First-principles data

Cu₅AlO₃S (space group P1) / r2SCAN+rVV10 / cell volume per atom 11 Å^3/atom
Sr₅O₄ (space group R-3m) / r²SCAN / crystal density 4.57 g cm⁻³ / E_hull (compound itself excluded from the hull) 78 meV/atom / E_coh 4.83 eV per atom / DOS at the Fermi level 0.26 per eV per atom
Co₃RhSi₂ (space group R-3m) / r²SCAN (remark: the magnetic order is undecided) / largest site-resolved magnetic moment 1.77 Bohr magnetons / magnetisation μ0M 0.61 T / absolute value of the spin polarization at EF 37 % / energy of the lowest non-ferromagnetic order relative to the ferromagnetic state 0.0 meV per magnetic atom
NiAl₃Ge₃ (space group P-3m1) / r²SCAN / crystal density 4.57 g cm⁻³ / E_hull (compound itself excluded from the hull) 12 meV/atom / E_coh 4.09 eV per atom / DOS at the Fermi level 0.14 per eV per atom
Ti₂NiGe₂ (space group Pm) / r²SCAN / cell volume per atom 15 Å^3/atom
Ge₂WO₇ (space group P2₁/c) / r2SCAN+rVV10 / cell volume per atom 10 Å^3/atom
CoBTe3 (space group R-3) / r2SCAN+rVV10 / crystal density 7.21 g cm⁻³ / E_hull (compound itself excluded from the hull) 91 meV/atom / E_coh 3.79 eV per atom / DOS at the Fermi level 0.38 per eV per atom
ScIn₃O₃ (space group P-31m) / r²SCAN / enthalpy of formation -1.8 eV per atom
Zr₉B₁₀N₄ (space group P-6m2) / r²SCAN / enthalpy of formation -1.4 eV per atom
In₂Ge₂Te (space group I4₁/amd) / r2SCAN+rVV10 / enthalpy of formation -0.1 eV per atom
Y₂FeS₅ (space group P2₁) / r2SCAN+rVV10 / enthalpy of formation -1.7 eV per atom
rock-salt calcium sulfide (space group Fm-3m) / derived from diffusion Monte Carlo on cohesion (with LDA's fixed nodes) and from the RPA on formation and cohesion (on r2SCAN's orbitals) / amount by which the random phase approximation underestimates the cohesive energy 0.23 eV per atom